DFT results

formula & case & functional & remark & smallest pseudocubic lattice constant [Å] & second-longest pseudocubic lattice parameter [Å] & longest pseudocubic lattice parameter [Å] \\
\hline
antipolar orthorhombic (Pbca) HfO2 doped with 6.25 cat.% Sm, charge-compensated by oxygen vacancies on 1.56% of the O sites & no applied stress, one SQS realization with cell contents Hf30Sm2O63 & GGA-PBEsol & not checked against measurements & 5.031 & 5.077 & 5.238 \\
polar orthorhombic (Pca21) HfO2 with Ce on 6.25% of the cation sites & clamped to the polar phase's (111) plane at +3% biaxial strain, in its own lowest orientation, one quasi-random Hf30Ce2O64 cell & r²SCAN+rVV10 & not checked against measurements & 5.116 & 5.123 & 5.324 \\
non-polar orthorhombic (Pbcn) HfO2 & clamped to the polar phase's (001) plane at -2% biaxial strain, in its own lowest orientation & r²SCAN+rVV10 & not checked against measurements & 4.918 & 5.126 & 5.727 \\
Si-doped monoclinic Hf0.5Zr0.5O2 (P21/c) with 9.38% of cation sites substituted & no applied stress, one SQS realization with cell contents Zr15Hf14Si3O64 & HSE06 & not checked against measurements; the monoclinic phase is strongly distorted & 5.084 & 5.108 & 5.357 \\
antipolar orthorhombic (Pbca) ZrO2 with Pb on 3.12% of the cation sites and compensating vacancies on 1.56% of the O sites & stress-free, one quasi-random Zr31PbO63 cell & r²SCAN+rVV10 & not checked against measurements & 5.026 & 5.104 & 5.276 \\
P21/c Hf0.5Zr0.5O2 with 3.12% of the cations replaced by Gd and 3.12% by Ta & no applied stress, one SQS realization with cell contents Hf15Zr15GdTaO64 & LDA & not checked against measurements & 5.073 & 5.169 & 5.227 \\
P21/c HfO2 with 6.25% of the cations replaced by In and 6.25% by Ta & no applied stress, one SQS realization with cell contents Hf28In2Ta2O64 & HSE06 & not checked against measurements & 5.124 & 5.167 & 5.304 \\
P21/c monoclinic phase of ZrO2 with Mg dopants at 6.25% of cation sites and charge-neutralizing O vacancies at 3.12% of sites & epitaxial constraint: polar phase (111), biaxial strain +2%, orientation of lowest energy for this phase, 1 SQS, Zr30Mg2O62 & r²SCAN+rVV10 & not checked against measurements & 4.984 & 5.150 & 5.313 \\